At the WC level, zinc-blende indium(III) antimonide (110) in F-43m (11.5 Å film) (remark: doubtful: it includes the strain energy of another functional's geometry) shows a surface energy of 0.47 J/m².

At the r2SCAN level, a N_O center (site 3 of 5) in Sc2GeSiO7 in Cm (7.14% N) shows a net spin moment of the cell of 1 μB and a largest spin moment on one atom of 0.579 μB.

At the MACE-MPA-0 (machine-learned potential) level, Zn3SeTe2 (100) in Imm2 (8.4 Å film) shows a surface energy of 0.21 J/m².

At the PET-OMAD-S (machine-learned potential) level, InAl3As4 in Cm shows an energy of formation of -0.36 eV per atom.

At the PBEsol level, TiSiC2 in P3m1 shows a lattice constant a of 3.182 Å and a lattice constant c of 15.85 Å.

According to PBE, a Se_Cl center in lithium oxychloride in Pm-3m (1 in 8) (remark: doubtful: it includes the strain energy of another functional's geometry) has a substitution energy of 2.74 eV.

At the r2SCAN level, a V_Sb (q = 0) center (site 1 of 5) in Al3In3AsSb5 in Pmm2 (24-atom cell) shows a mean outward shift of the defect site's first shell of neighbours of -0.262 Å and a largest shift of a host atom of 0.911 Å.

According to PBEsol, a C_N center (site 3 of 3) in SrSi6N8 in Imm2 (1 in 16) has a lattice constant a of 7.926 Å, a lattice constant b of 9.299 Å, a lattice constant c of 4.847 Å, a mean distance from the doped site to its 3 nearest neighbours of 1.811 Å and a change in volume per atom of 1.175 %.

At the PET-MAD-S 1.6 (machine-learned potential) level, an Al_Sc (q = 0) center (next to 4 Al and 8 Pd) in Al3Pd3Sc2 in P-4m2 (32-atom cell, from the pure elements) shows a defect formation energy of 0.38 eV.

At the PBE+D3(BJ) level, rhombohedral AlBiO3 (11-20) in R3c (8.1 Å film) shows an ionization potential of 5.27 eV.

At the PBE level, the (001) surface of rock-salt TlBr in Fm-3m (16.9 Å film) shows a calculated smallest direct gap of 2.470 eV. When bulk TlBr (Pm-3m) is measured, the smallest direct gap is 3.02 eV.

According to r2SCAN, a Sn_Se (q = 0) center (site 3 of 4) in a sheet of Sn2GeS2Se4 (27-atom cell, from the pure elements) (remark: doubtful: it includes the strain energy of another functional's geometry) has a defect formation energy of 0.73 eV.

According to PBE, Ge3Si2C3 in P3m1 has a density of states within about 0.4 eV of the Fermi level of 0.121 states/eV per atom.

According to PBEsol, an As_Te center (next to 1 Cd and 3 Mg) in ZnCdMgTe3 in P63mc (1 in 18) has a substitution energy of 1.64 eV.

According to PBE, a Ga_i (q = 0) center in Al2GaInO6 in R3 (40-atom cell) has a calculated widest gap near the Fermi level of 1.753 eV and a calculated gap between filled and empty levels of 0.000 eV.

At the PBEsol level, Ni substituting for Mn in MnSb in P63/mmc (1 in 16) shows a lattice constant a of 3.980 Å, a lattice constant c of 5.396 Å, a mean distance from the doped site to its 8 nearest neighbours of 2.635 Å and a change in volume per atom of -1.709 %.